{"compound": "gas-phase ion-pair formation e⁻ + ZnMe(NHtBu) → Zn(NHtBu)⁺ + CH3⁻ + e⁻", "method": "B2GP-PLYP-D3(BJ)//ωB97X-D3(BJ)", "remark": "not checked against measurements", "thermodynamic threshold (T = 0 K) [eV]": 10.53}
{"compound": "the gas-phase ion-pair formation e⁻ + Cu(nacnac)(CO) → Cu(CO)⁻ (as loosely held pieces) + nacnac⁺ (rearranged) + e⁻", "system": "nacnac: N,N'-dimethyl-2,4-pentanediiminato", "method": "r2SCAN-D4//ωB97X-D3(BJ)", "remark": "not checked against measurements; a ground state's spin is unsure", "thermodynamic threshold (T = 0 K) [eV]": 8.70}
{"compound": "gas-phase dissociative ionization e⁻ + CrO2H(OiPr) → Cr(O)H(OiPr)⁺ + O + 2 e⁻", "method": "r2SCAN-D4//ωB97X-D3(BJ)", "remark": "not checked against measurements; the double hybrid and the other functionals disagree", "thermodynamic threshold (T = 0 K) [eV]": 13.87}
{"compound": "electron-impact ion-pair formation from gas-phase CHBr₃ giving CBr₃⁺ and H⁻", "method": "PBE0-D3(BJ)//ωB97X-D3(BJ)", "remark": "not checked against measurements", "thermodynamic threshold (T = 0 K) [eV]": 11.02}